DFT results

Compound  Theory  Remark  Formation energy (against CH4(g) and H2(g)) [eV]
Ru(101̄1) with adsorbed CHCCCHCC  RPBE//rev-vdW-DF2  the same calculation in rev-vdW-DF2 missed its lab check  7.92